{"compound": "Y3As2PO12", "space_group": "C222", "method": "DFT-r2SCAN", "remark": "doubtful: the cell and its end members may not have kept one structure", "energy of mixing ΔE_mix (reference states: YPO4 and YAsO4, both in space group P6222) [meV atom⁻¹]": 1.683}